Calculated properties

[r2SCAN+rVV10 with HSE06 band edges] V2O5(001) on top of LuVO4(100): valence band offset of V2O5 with respect to LuVO4 = -1.66 eV, conduction band offset of V2O5 with respect to LuVO4 = -3.24 eV
[r2SCAN+rVV10] MgBr2(0001) on SbI3(0001): interfacial work of separation = 0.173 J/m2, shortest distance across the interface = 3.76 Å, interface dipole potential step ΔV = -0.0546 eV
[r2SCAN+rVV10 with HSE06 band edges] KCl(110) on top of KLaO2(10-14), fit 2: valence band offset of KCl with respect to KLaO2 = -1.93 eV, conduction band offset of KCl with respect to KLaO2 = -0.462 eV
[r2SCAN] YScO3 [R3c]: mass per unit volume = 4.71 g/cm^3, energy relative to the most stable decomposition products = 36 meV atom⁻¹, cohesive energy (E_coh) = 7.17 eV atom⁻¹; vs expt.: YScO3 (perovskite, Pnma): density = 4.931 g/cm³ (from unit-cell volume)
[r2SCAN+rVV10] Au(111) on SrS(100): shortest distance across the interface = 2.69 Å, interface dipole potential step ΔV = 2.00 eV
[r2SCAN+rVV10] Ga(111) on tetragonal ZrO2(100): shortest distance across the interface = 1.97 Å, interface dipole potential step ΔV = 1.58 eV
[PBEsol] Cu2Mg7S8 [P-3m1, #164]: theoretical smallest direct gap = 1.77 eV
[r2SCAN+rVV10] bilayer LuCl(OH)2 (space group 62): work of adhesion = 0.787 J/m2, ks = 50.2 GPa/nm, vdW gap between facing atomic planes = 0.919 Å
[r2SCAN+rVV10] LiCl(100) on Gd2Ti2O7(100): interfacial work of separation = 0.673 J/m2, shortest distance across the interface = 1.89 Å, interface dipole potential step ΔV = -0.184 eV
[r2SCAN+rVV10] TiIr3(100) on LaP(100): shortest distance across the interface = 2.43 Å, interface dipole potential step ΔV = 1.63 eV
[r2SCAN+rVV10 with HSE06 band edges] NaF(100) on top of Hf2N2S(0001): valence band offset of NaF with respect to Hf2N2S = -4.66 eV, conduction band offset of NaF with respect to Hf2N2S = 2.43 eV
[r2SCAN+rVV10 with HSE06 band edges] CdF2(110) on top of ZnF2(110): valence band offset of CdF2 with respect to ZnF2 = -0.105 eV, conduction band offset of CdF2 with respect to ZnF2 = -1.03 eV
[r2SCAN+rVV10 with HSE06 band edges] P42/mnm RuO2(100) on R-3c LaAlO3(10-14) (remark: this method failed a lab check: a barrier's change between two metals on one substrate): n-type Schottky barrier = 2.77 eV, p-type Schottky barrier = 2.48 eV
[r2SCAN+rVV10 with HSE06 band edges] Cr(110) bonded to ZrO2(100) (polar orthorhombic hafnia structure): n-type Schottky barrier = 1.28 eV
[r2SCAN+rVV10] BaZrO3(110) on Ba4Ta2O9(0001), fit 2: interfacial work of separation = 0.659 J/m2, shortest distance across the interface = 2.47 Å, interface dipole potential step ΔV = 2.08 eV
[r2SCAN+rVV10] CuScO2(10-10) on ScAl3C3(0001): interfacial work of separation = 1.07 J/m2, shortest distance across the interface = 2.17 Å, interface dipole potential step ΔV = 0.299 eV